Computed values

We ran v2-sregTM on ordered Hf0.25Zr0.5Ti0.25O2 in Cmmm, #65 and found that its calculated energy band gap is 2.73 eV.
We ran DFT (LDA) on Ir4Cu3 in R3, #146 (external pressure of 10 GPa) and found that its near-Fermi-level density of states (DOS, window half-width ≈ 0.2 eV) is 0.932 states/eV per atom.
We ran PET-OMat-S (machine-learned potential) on NaGeAs in P6_3mc, #186 and found that its formation energy is -0.28 eV atom⁻¹.
When In4SbAsBi2 in I-4 is calculated with DFT-r2SCAN, the lowest optical-branch frequency at the BZ center (negative for an imaginary mode) is 31.62 cm⁻¹.
When Mo6PtCu in Pm-3, #200 is calculated with DFT-PBEsol, the near-Fermi-level density of states (DOS, window half-width ≈ 0.2 eV) is 0.828 states/eV per atom, the Hill-averaged shear modulus G_H is 110.1 GPa, the E_VRH is 291.4 GPa, the elastic stiffness c11 is 507.7 GPa, the elastic stiffness c12 is 158.0 GPa and the elastic stiffness c44 is 80.07 GPa.
When LiAgGa2Se3Te in P1, #1 is calculated with DFT-r2SCAN, the lowest optical-branch frequency at the BZ center (negative for an imaginary mode) is 41.98 cm⁻¹, the direction-averaged optical dielectric constant is 6.812 and the direction-averaged n(0) is 2.610.
We ran SOGGA11 on ordered Mg0.75Cd0.25ZnZr in I4mm, #107 and found that its mean atomic volume is 20.6 Å3/atom.
When F in P63/m (at 1 GPa) is calculated with CHGNet 0.3.0+D3(BJ) (machine-learned potential) (remark: doubtful: it relaxed to a cell whose proportions differ from the given one's by over 8%; without LO-TO splitting), the highest Γ-point phonon frequency is 1061 cm⁻¹.
When Na3Au3H4F2 in Cm is calculated with DFT-r2SCAN, the electron band mass is 0.41 m₀.
When CuZrP2 in P4/nmm, #129 is calculated with MACE-MPA-0 (machine-learned potential), the elastic stiffness c44 is 48.64 GPa, the Poisson's ratio (Voigt–Reuss–Hill average) is 0.316, the polycrystalline P-wave velocity is 6.055 km/s, the transverse acoustic velocity v_T in polycrystalline form is 3.138 km/s and the Debye temperature from elastic wave velocities is 423.9 K.
We ran r²SCAN+D3(BJ)-ATM on ordered Ga0.4Sc0.6N in R3m, #160 and found that its electron band mass is 0.25 m₀.
We ran DFT-PBEsol on Sc2TiNbO7 in Cm, #8 and found that its calculated energy band gap is 0.00 eV.
When V2In2N in R-3m, #166 is calculated with r²SCAN+D3(BJ)-ATM, the calculated energy band gap is 0.00 eV.
We ran CHGNet 0.3.0 (machine-learned potential) on titanium(IV) selenide in P4_2/mnm, #136 (remark: without LO-TO splitting) and found that its highest Γ-point phonon frequency is 218 cm⁻¹.
We ran DFT (LDA) on ordered Ga0.5In0.5S in R-3m, #166 (remark: doubtful: it includes the strain energy of another functional's geometry) and found that its formation energy is -0.51 eV atom⁻¹.
When HfPb2GeO8 in Cmm2, #35 is calculated with DFT-HSE06, the calculated smallest direct gap is 1.776 eV.
We ran SevenNet-l3i5 (machine-learned potential) on Ge2STe in Cm (remark: doubtful: it relaxed to a cell whose proportions differ from the given one's by over 8%) and found that its lowest optical-branch frequency at the BZ center (negative for an imaginary mode) is 57.77 cm⁻¹.
We ran DFT-PBEsol on ordered In0.5Ga0.5P0.25As0.75 in P3m1, #156 (external pressure of 6 GPa) (remark: doubtful: the gap is so narrow that the bands may be crossed or inverted) and found that its calculated energy band gap is 0.07 eV.
We ran SevenNet-l3i5 (machine-learned potential) on Al4Sb3Se in Pmm2 and found that its lowest optical-branch frequency at the BZ center (negative for an imaginary mode) is -47.57 cm⁻¹.
We ran DFT-r2SCAN on RhAl3S6 in R-3, #148 ([0001] axis strained by +1.6%, remaining dimensions unchanged) and found that its average nearest-neighbor distance ⟨d_NN⟩ is 2.392 Å, its d_min(S–first shell) is 2.387 Å and its longest center-to-vertex distance in the S coordination polyhedron is 2.444 Å.
When W2SnS3Se3 in Cm, #8 (-1.6% isotropic strain within the (001) plane) is calculated with r²SCAN50, the calculated energy band gap is 2.75 eV.
We ran PET-MAD-S 1.6 (machine-learned potential) on W3P in Pm-3n, #223 and found that its mean atomic volume is 14.7 Å3/atom.
We ran DFT-r2SCAN on PbSe2 in I4/mcm (+1.5% biaxial strain in the (001) plane, other dimensions held) and found that its average nearest-neighbor distance ⟨d_NN⟩ is 2.670 Å, its d_min(Pb–first shell) is 3.239 Å and its longest center-to-vertex distance in the Pb coordination polyhedron is 3.239 Å.
When K2ThSnSe3S in Pm is calculated with DFT-PBEsol, the harmonic mean of the directional hole effective masses is 0.545 m₀, the Hill-averaged shear modulus G_H is 20.50 GPa, the E_VRH is 51.66 GPa, the frequency of the highest optical mode at Γ in the computed cell is 230.0 cm⁻¹, the energy relative to the composition-weighted average of K2ThSnSe4 and K2ThSnS4 in their P2/m forms is -3.701 meV/atom and the Poisson's ratio (Voigt–Reuss–Hill average) is 0.260.